## a-InGaZnO4 (low density, 5.53 g/cc), Ga atom (bonded to 4 O; to 5 O without the defect; 2.46 Å from the defect) at an O vacancy (charge +2; the missing O was bonded to 1 In, 2 Ga and 1 Zn; nearest metals In at 2.4 Å, Ga at 2.5 Å, Zn at 2.5 Å, Ga at 2.7 Å and Ga at 3.3 Å)
LAK on r2SCAN geometries results
remark: such values missed their lab check; a learned potential made the glass
NQCC C_Q for Ga-71: 9.4 MHz